We ran PBEsol on Mg2STe (space group I-42d) and found that its polycrystalline shear modulus in the Voigt-Reuss-Hill approximation is 14.45 GPa, its E_VRH is 39.25 GPa, its elastic stiffness constant C11 is 57.23 GPa, its elastic stiffness constant C12 is 40.81 GPa and its elastic stiffness constant C13 is 41.03 GPa.

We ran PET-OMat-S (machine-learned potential) on LaGe3 (space group P63/mmc) and found that its polycrystalline shear modulus in the Voigt-Reuss-Hill approximation is 27.67 GPa, its E_VRH is 71.26 GPa, its elastic stiffness constant C11 is 117.0 GPa, its elastic stiffness constant C12 is 34.34 GPa, its elastic stiffness constant C13 is 32.25 GPa and its elastic stiffness constant C33 is 80.31 GPa.

We ran LDA on cubic Ba1 Cd1 Na1 Sb1 (space group F4̄3m, No. 216) and found that its polycrystalline shear modulus in the Voigt-Reuss-Hill approximation is 11.29 GPa, its E_VRH is 30.19 GPa, its elastic stiffness constant C11 is 47.64 GPa, its elastic stiffness constant C12 is 22.48 GPa and its elastic stiffness constant C44 is 10.50 GPa.

When orthorhombic Co1 Pd1 Pt1 Ru1 (space group Pmmm, No. 47) is calculated with PET-OMat-S (machine-learned potential), the polycrystalline shear modulus in the Voigt-Reuss-Hill approximation is 96.73 GPa, the E_VRH is 250.6 GPa, the Hill-averaged Poisson ratio is 0.295, the longitudinal sound speed in the polycrystalline material is 4.938 km s⁻¹, the polycrystalline transverse sound velocity is 2.661 km s⁻¹ and the elastic-constant Debye temperature T_D is 366.7 K.

We ran PET-OMat-S (machine-learned potential) on rhombohedral C2 N3 Si1 Ti4 (space group R3m, No. 160) and found that its polycrystalline shear modulus in the Voigt-Reuss-Hill approximation is 147.5 GPa, its E_VRH is 368.0 GPa, its elastic stiffness constant C11 is 436.2 GPa, its elastic stiffness constant C12 is 151.6 GPa, its elastic stiffness constant C13 is 135.3 GPa and its elastic stiffness constant C33 is 467.2 GPa.

When tetragonal Ba1 Cu1 Ge2 Zn1 (space group I4̄m2, No. 119) is calculated with PET-OMat-S (machine-learned potential), the polycrystalline shear modulus in the Voigt-Reuss-Hill approximation is 23.86 GPa, the E_VRH is 62.92 GPa, the elastic stiffness constant C11 is 105.2 GPa, the elastic stiffness constant C12 is 29.94 GPa, the elastic stiffness constant C13 is 41.79 GPa and the elastic stiffness constant C33 is 83.85 GPa.

We ran SevenNet-0 (machine-learned potential) on tetragonal Ga1 Hg1 Rh2 (space group P4₂/mmc, No. 131) and found that its polycrystalline shear modulus in the Voigt-Reuss-Hill approximation is 22.21 GPa, its E_VRH is 63.58 GPa, its elastic stiffness constant C11 is 167.5 GPa, its elastic stiffness constant C12 is 157.5 GPa, its elastic stiffness constant C13 is 142.5 GPa and its elastic stiffness constant C33 is 172.3 GPa.

We ran PET-OMat-S (machine-learned potential) on monoclinic Ca1 Cu2 S1 Se3 Si1 (space group Cm, No. 8) and found that its polycrystalline shear modulus in the Voigt-Reuss-Hill approximation is 7.67 GPa, its E_VRH is 21.93 GPa, its Hill-averaged Poisson ratio is 0.430, its longitudinal sound speed in the polycrystalline material is 3.812 km s⁻¹, its polycrystalline transverse sound velocity is 1.337 km s⁻¹ and its elastic-constant Debye temperature T_D is 160.4 K.

When Au5NiSb (space group P4/mmm) is calculated with PET-OMat-S (machine-learned potential), the polycrystalline shear modulus in the Voigt-Reuss-Hill approximation is 18.33 GPa, the E_VRH is 51.98 GPa, the elastic stiffness constant C11 is 125.7 GPa, the elastic stiffness constant C12 is 89.56 GPa, the elastic stiffness constant C13 is 97.97 GPa and the elastic stiffness constant C33 is 128.3 GPa.

We ran PET-OMAD-S (machine-learned potential) on tetragonal C1 Mo1 O2 Sr1 (space group P4/mmm, No. 123) and found that its polycrystalline shear modulus in the Voigt-Reuss-Hill approximation is 104.4 GPa, its E_VRH is 264.4 GPa, its elastic stiffness constant C11 is 360.8 GPa, its elastic stiffness constant C12 is 120.0 GPa, its elastic stiffness constant C13 is 90.63 GPa and its elastic stiffness constant C33 is 372.6 GPa.

When orthorhombic K2 Mg2 Rb2 Si1 Sn1 (space group Amm2, No. 38) is calculated with MACE-MPA-0 (machine-learned potential), the polycrystalline shear modulus in the Voigt-Reuss-Hill approximation is 4.73 GPa, the E_VRH is 12.56 GPa, the Hill-averaged Poisson ratio is 0.329, the longitudinal sound speed in the polycrystalline material is 2.801 km s⁻¹, the polycrystalline transverse sound velocity is 1.415 km s⁻¹ and the elastic-constant Debye temperature T_D is 139.2 K.

We ran SevenNet-l3i5 (machine-learned potential) on hexagonal Al1 Co1 Ti1 (space group P6̄2m, No. 189) and found that its polycrystalline shear modulus in the Voigt-Reuss-Hill approximation is 37.54 GPa, its E_VRH is 105.2 GPa, its elastic stiffness constant C11 is 251.9 GPa, its elastic stiffness constant C12 is 213.4 GPa, its elastic stiffness constant C13 is 132.4 GPa and its elastic stiffness constant C33 is 200.8 GPa.

When SrAg2SiS3Se (space group P1) is calculated with MACE-MPA-0+D3(BJ) (machine-learned potential), the polycrystalline shear modulus in the Voigt-Reuss-Hill approximation is 19.69 GPa, the E_VRH is 52.45 GPa, the Hill-averaged Poisson ratio is 0.332, the longitudinal sound speed in the polycrystalline material is 4.006 km s⁻¹, the polycrystalline transverse sound velocity is 2.010 km s⁻¹ and the elastic-constant Debye temperature T_D is 241.1 K.

We ran PET-OMAD-S (machine-learned potential) on orthorhombic Hg3 Mg2 S4 Se1 (space group Imm2, No. 44) and found that its polycrystalline shear modulus in the Voigt-Reuss-Hill approximation is 14.94 GPa, its E_VRH is 41.10 GPa, its Hill-averaged Poisson ratio is 0.376, its longitudinal sound speed in the polycrystalline material is 3.617 km s⁻¹, its polycrystalline transverse sound velocity is 1.612 km s⁻¹ and its elastic-constant Debye temperature T_D is 185.8 K.

We ran PET-MAD-S 1.6 (machine-learned potential) on Rb2VSeCl5 (space group I4mm) and found that its polycrystalline shear modulus in the Voigt-Reuss-Hill approximation is 9.82 GPa, its E_VRH is 24.80 GPa, its elastic stiffness constant C11 is 33.22 GPa, its elastic stiffness constant C12 is 9.74 GPa, its elastic stiffness constant C13 is 12.01 GPa and its elastic stiffness constant C33 is 23.81 GPa.

We ran r2SCAN on tetragonal Ge1 Hf3 O8 (space group I4̄2m, No. 121) (lattice fixed to that of Hf₃SiO₈) and found that its polycrystalline shear modulus in the Voigt-Reuss-Hill approximation is 66.38 GPa, its E_VRH is 183.1 GPa, its elastic stiffness constant C11 is 441.2 GPa, its elastic stiffness constant C12 is 234.2 GPa and its elastic stiffness constant C13 is 141.1 GPa.